Computed values

When MoSi2-type Ti2Pd (space group I4/mmm) (+1.5% biaxial strain in the (110) plane, other dimensions held) is calculated with PET-MAD-S 1.6 (machine-learned potential) (remark: without LO-TO splitting), the highest Γ-point phonon frequency is 302 1/cm.